According to r2SCAN, Ga4AlAs3Sb2 (Cm) (remark: doubtful: it includes the strain energy of another functional's geometry) has an E_form of -0.4 eV/atom.

According to revPBE, monoclinic Fe₄Ni(100) (#12) (17.2 Å thin film) (remark: doubtful: it includes the strain energy of another functional's geometry) has a surface energy γ of 2.6 J m-2.

According to PBE, monoclinic AlAs₂Bi₂Ga₃(010) (#8) (6.5 Å thin film) has an ionization potential of 4.6 eV.

According to PBEsol, the (110) surface of TaNbC2 (P4/mmm) (8.9 Å film) (remark: doubtful: it includes the strain energy of another functional's geometry) has a surface energy γ of 1.8 J m-2.